Computed values

Q: What does DFT (r2SCAN) give for V substituting for Ti in epsilon-Ti2N (space group P42/mnm) (6.25% V)?
A: The near-Fermi-level density of states (DOS, window half-width ≈ 0.4 eV) is 0.476 states/eV per atom.

Task: estimate the hybrid DFT (HSE06) result for Sc substituting for Ti (site 1 of 3) in Ti3Ta4NbC4 (space group P3m1) (16.7% Sc).
Answer: near-Fermi-level density of states (DOS, window half-width ≈ 0.4 eV) 0.465 states/eV per atom

Task: estimate the hybrid DFT (HSE06) result for the point defect V_Cu^{×} (next to 8 Cu) in RuNiCu9Al intermetallic (space group P3m1) (cell size N_atoms = 36).
Answer: near-Fermi-level density of states (DOS, window half-width ≈ 0.4 eV) 0.366 states/eV per atom

Q: What does vdW-DF-cx give for CoPtNi6 intermetallic (space group P-6m2)?
A: The near-Fermi-level density of states (DOS, window half-width ≈ 0.4 eV) is 1.516 states/eV per atom, the near-E_F spin polarization is -66.36 % and the maximum local spin moment is 1.790 μ_B.

Q: What does hybrid DFT (HSE06) give for Al substituting for Ga (5-fold site) in Sr3Mg3Ga8 (space group C2/m) (1 in 16)?
A: The near-Fermi-level density of states (DOS, window half-width ≈ 0.4 eV) is 0.252 states/eV per atom.

Q: What does DFT (LDA) give for the point defect N_i^{×} in Ca2PtNi3 intermetallic (space group R-3m) (cell size N_atoms = 24)?
A: The near-Fermi-level density of states (DOS, window half-width ≈ 0.4 eV) is 0.671 states/eV per atom.

Q: What does DFT (r2SCAN) give for a neutral Se interstitial in Ni3InSnSe2 (space group R-3m) (28-atom cell)?
A: The near-Fermi-level density of states (DOS, window half-width ≈ 0.4 eV) is 0.424 states/eV per atom.

Task: estimate the BEEF-vdW result for the point defect Sc_Mg in magnesium iron bismuth oxide (MgFeBi2O6) (space group R3) (1/4 substitution).
Answer: near-Fermi-level density of states (DOS, window half-width ≈ 0.4 eV) 0.208 states/eV per atom, near-E_F spin polarization -2.95 %, net spin magnetic moment per cell 16.86 μ_B and maximum local spin moment 3.932 μ_B

Q: What does DFT-PBEsol give for the point defect Au_Pd (next to 4 Ag and 8 Pd) in HfPd6Ag intermetallic (space group P4/mmm) (1/24 substitution)?
A: The near-Fermi-level density of states (DOS, window half-width ≈ 0.4 eV) is 0.760 states/eV per atom.

Q: What does r2SCAN+D3(BJ) give for the point defect Rh_Pd^{×} in RuRh5Pd2 intermetallic (space group I4/mmm) (cell size N_atoms = 32)?
A: The near-Fermi-level density of states (DOS, window half-width ≈ 0.4 eV) is 1.232 states/eV per atom.

Task: estimate the DFT (r2SCAN) result for the point defect V_Ni^{×} (next to 6 Al, 4 Ni and 2 Ti) in TiMoNi2Al4 intermetallic (space group Pmm2) (cell size N_atoms = 32).
Answer: near-Fermi-level density of states (DOS, window half-width ≈ 0.4 eV) 0.599 states/eV per atom

Q: What does DFT-PBEsol give for the point defect N_i^{×} in hafnium tantalum carbide (HfTa5C5) (space group C2/m) (cell size N_atoms = 33)?
A: The near-Fermi-level density of states (DOS, window half-width ≈ 0.4 eV) is 0.304 states/eV per atom.